Simulation summary

Q: What does HSE06-D3(BJ)//r2SCAN+rVV10 give for the etch step (*Si)(*SiF)2SiF + H2O(g) + H2O(g) → (*Si)(*SiF)2Si(OH) + HF(g) + H2O(g) (H2O replacing F, with a second H2O as the proton's relay) on fluorine-terminated silicon (110) with one Si-F bond per top-layer atom (supercell cross-section 1.25 nm²) (remark: its k-points omit Γ, so the gap may be too wide)?
A: The E_LUMO of the reacted slab (E_vac = 0, any gas product removed) is -4.84 eV.

Task: estimate the HSE06-D3(BJ)//r2SCAN+rVV10 result for the etch step (*O)3SiBr + HF(g) → (*O)3SiF + HBr(g) (HF replacing Br) on low-cristobalite SiO₂(101) carrying 4.9 single silanol (≡Si–OH) sites per nm² (supercell cross-section 1.63 nm²).
Answer: E_LUMO of the reacted slab (E_vac = 0, any gas product removed) -1.40 eV

Task: estimate the HSE06-D3(BJ)//r2SCAN+rVV10 result for the etch step (*Ge)2(*GeH)Si(OH) + HBr(g) → (*Ge)2(*GeH)SiBr + H2O(g) (HBr replacing OH) on Si₀.₅Ge₀.₅(100) fully covered by OH–Si–Ge–H dimers, with the adsorbates on alternating sides of the row (attack on the 1.66 Å bond of the Si with pre-reaction bonds to O (1.66 Å) and Ge (2.39, 2.39, 2.46 Å), in a cell of 1.22 nm²) (remark: its k-points omit Γ, so the gap may be too wide; one random arrangement of the alloy).
Answer: E_LUMO of the reacted slab (E_vac = 0, any gas product removed) -3.26 eV

Q: What does r2SCAN+rVV10 give for the etch step (*Ge)(*GeH)2GeF + HF(g) + NH3(g) → (*Ge)(*GeH)GeF2 + *GeH2 + NH3(g) (HF breaking the Ge-Ge chain bond, with NH3 as the proton's relay) on hydrogen-terminated germanium (110) with one Ge-H bond per top-layer atom (supercell cross-section 1.36 nm²) (remark: its k-points omit Γ, so the gap may be too wide)?
A: The E_LUMO of the reacted slab (E_vac = 0, any gas product removed) is -3.22 eV.